WPt4Cu (space group No. 12)
functional: r²SCAN
wavelength (dip in reflectance): 500 nm
reflectance (dip in reflectance): 59 %

La6PtSe5 (space group No. 12)
functional: r²SCAN+rVV10
wavelength (dip in reflectance): 560 nm
reflectance (dip in reflectance): 13 %

TaAgAl2 (space group P4/mmm)
functional: r²SCAN
wavelength (dip in reflectance): 430 nm
reflectance (dip in reflectance): 49 %

Sc4Pt5In (space group P4/mmm)
functional: r²SCAN
wavelength (dip in reflectance): 410 nm
reflectance (dip in reflectance): 25 %

MgZr3Ir4 (space group No. 166)
functional: r²SCAN
wavelength (dip in reflectance): 530 nm
reflectance (dip in reflectance): 38 %

BaLaS2 (space group No. 166)
functional: r²SCAN+rVV10
wavelength (dip in reflectance): 480 nm
reflectance (dip in reflectance): 5 %

NdRh2B2C (space group No. 139)
functional: r²SCAN
wavelength (dip in reflectance): 620 nm
reflectance (dip in reflectance): 48 %

Ba2CaSn2Sb4 (space group No. 12)
functional: r²SCAN+rVV10
wavelength (dip in reflectance): 690 nm
reflectance (dip in reflectance): 38 %